First-principles data

With r2SCAN+rVV10, we obtain for a Cl atom (bonded to 3 Co of the surface; one of 2 alike) of reacted BCl3 (split into BCl (on Co) and 2 × Cl (on Co)) on clean Co(0001) (at a coverage of 1.19/nm²) (remark: other products may be lower) a distance from Cl to the nearest surface Co atom of 2.32 angstrom, a maximum Cl–Co bond distance to the substrate of 2.36 angstrom and a height along the surface normal, measured from the adsorbate-free slab's topmost heavy atom of 1.9 angstrom.